{"formula": "C2* on Si-terminated PtSi(011) (setting with b < a < c)", "xc": "rev-vdW-DF2", "minimum adsorbate–surface C–Si distance [Å]": 1.87, "d(C–C) in the adsorbate [Å]": 1.26}
{"formula": "CHCHCHCHC adspecies on the Si termination of C54 TiSi2(111)", "xc": "rev-vdW-DF2", "remark": "the surface itself rearranges", "minimum adsorbate–surface C–Si distance [Å]": 1.83, "minimum adsorbate–surface C–Ti distance [Å]": 2.33, "maximum C-C bond length within the adsorbate [Å]": 1.42, "longest carbon-hydrogen bond length in the adsorbate [Å]": 1.10}
{"formula": "HCHO on Ni/Si-terminated NiSi(111)", "xc": "rev-vdW-DF2", "minimum adsorbate–surface C–Si distance [Å]": 1.95, "minimum adsorbate–surface O–Si distance [Å]": 1.69, "longest carbon-hydrogen bond length in the adsorbate [Å]": 1.11, "intramolecular C–O bond length of the adsorbed species [Å]": 1.43}
{"formula": "surface-bound CH3CH2CH2CH on silicon-terminated tetragonal WSi2(112)", "xc": "rev-vdW-DF2", "minimum adsorbate–surface C–Si distance [Å]": 1.91, "maximum C-C bond length within the adsorbate [Å]": 1.53}
{"formula": "CH2CCH adsorbed on the Si-terminated (10-11) surface of hexagonal MoSi2", "xc": "rev-vdW-DF2", "minimum adsorbate–surface C–Si distance [Å]": 1.87, "minimum adsorbate–surface C–Mo distance [Å]": 2.40, "longest carbon-hydrogen bond length in the adsorbate [Å]": 1.10, "maximum C-C bond length within the adsorbate [Å]": 1.49}
{"formula": "CH2NCH2 adspecies on the Si termination of NiSi2(111)", "xc": "rev-vdW-DF2", "minimum adsorbate–surface C–Si distance [Å]": 1.97, "minimum adsorbate–surface N–Si distance [Å]": 1.88, "minimum adsorbate–surface N–Ni distance [Å]": 2.13, "intramolecular C–H bond length of the adsorbed species [Å]": 1.10, "intramolecular C–N bond length of the adsorbed species [Å]": 1.48}
{"formula": "CH3C(O)CHC(CH)O adspecies on the Si termination of CoSi2(111)", "xc": "rev-vdW-DF2", "minimum adsorbate–surface C–Si distance [Å]": 1.88, "minimum adsorbate–surface C–Co distance [Å]": 2.10, "minimum adsorbate–surface O–Si distance [Å]": 1.72, "maximum C-C bond length within the adsorbate [Å]": 1.49, "longest carbon-oxygen bond length in the adsorbate [Å]": 1.37}
{"formula": "CH3CCHCCH on the Sc/Si-terminated ScSi(010) surface (c < a < b setting)", "xc": "rev-vdW-DF2", "minimum adsorbate–surface C–Si distance [Å]": 1.92, "minimum adsorbate–surface C–Sc distance [Å]": 2.31, "maximum C-C bond length within the adsorbate [Å]": 1.52}
{"formula": "cyclo[CCHCHCHCH]* on Si-terminated TaSi2(10-12)", "xc": "rev-vdW-DF2", "minimum adsorbate–surface C–Si distance [Å]": 1.87, "minimum adsorbate–surface C–Ta distance [Å]": 2.58, "maximum C-C bond length within the adsorbate [Å]": 1.51, "intramolecular C–H bond length of the adsorbed species [Å]": 1.09}
{"formula": "SiH3CH2CHCH2 adsorbed on Si-terminated MnP-type RhSi(011) (axes b < a < c)", "xc": "rev-vdW-DF2", "minimum adsorbate–surface C–Si distance [Å]": 1.94, "maximum C-C bond length within the adsorbate [Å]": 1.57, "intramolecular C–Si bond length of the adsorbed species [Å]": 1.89, "longest silicon-hydrogen bond length in the adsorbate [Å]": 1.54}
{"formula": "CH3CH adspecies on the Si termination of Mo3Si(110)", "xc": "rev-vdW-DF2", "minimum adsorbate–surface C–Si distance [Å]": 1.90, "minimum adsorbate–surface C–Mo distance [Å]": 2.21, "intramolecular C–H bond length of the adsorbed species [Å]": 1.10, "d(C–C) in the adsorbate [Å]": 1.52}
{"formula": "CH3C(CH)N on Co/Si-terminated CoSi(100)", "xc": "rev-vdW-DF2", "minimum adsorbate–surface C–Si distance [Å]": 1.89, "minimum adsorbate–surface C–Co distance [Å]": 2.06, "minimum adsorbate–surface N–Si distance [Å]": 1.88, "minimum adsorbate–surface N–Co distance [Å]": 1.96, "intramolecular C–H bond length of the adsorbed species [Å]": 1.10, "maximum C-C bond length within the adsorbate [Å]": 1.50}
{"formula": "CHC adsorbed on Si-terminated ZrSi2(021) (axes c < a < b)", "xc": "rev-vdW-DF2", "minimum adsorbate–surface C–Si distance [Å]": 1.78, "minimum adsorbate–surface C–Zr distance [Å]": 2.36, "d(C–C) in the adsorbate [Å]": 1.39, "intramolecular C–H bond length of the adsorbed species [Å]": 1.10}
{"formula": "CH3CC* on Si-terminated IrSi(011) (setting with b < a < c)", "xc": "rev-vdW-DF2", "minimum adsorbate–surface C–Si distance [Å]": 1.80, "minimum adsorbate–surface C–Ir distance [Å]": 2.08, "maximum C-C bond length within the adsorbate [Å]": 1.49, "intramolecular C–H bond length of the adsorbed species [Å]": 1.10}
{"formula": "CH3C adsorbed on Si-terminated TiSi(210) (axes b < c < a)", "xc": "rev-vdW-DF2", "minimum adsorbate–surface C–Si distance [Å]": 1.91, "minimum adsorbate–surface C–Ti distance [Å]": 2.04, "minimum adsorbate–surface H–Ti distance [Å]": 2.08, "d(C–C) in the adsorbate [Å]": 1.49, "longest carbon-hydrogen bond length in the adsorbate [Å]": 1.16}
{"formula": "CNH adspecies on the Si termination of NbSi2(10-12)", "xc": "rev-vdW-DF2", "minimum adsorbate–surface C–Si distance [Å]": 1.86, "minimum adsorbate–surface C–Nb distance [Å]": 2.29, "minimum adsorbate–surface N–Si distance [Å]": 1.86, "minimum adsorbate–surface N–Nb distance [Å]": 2.35, "intramolecular C–N bond length of the adsorbed species [Å]": 1.40, "intramolecular N–H bond length of the adsorbed species [Å]": 1.03}
{"formula": "CH3CHCHC on CsCl-type RuSi(110) terminated by both Ru and Si", "xc": "rev-vdW-DF2", "minimum adsorbate–surface C–Si distance [Å]": 1.83, "minimum adsorbate–surface C–Ru distance [Å]": 2.06, "maximum C-C bond length within the adsorbate [Å]": 1.50, "longest carbon-hydrogen bond length in the adsorbate [Å]": 1.10}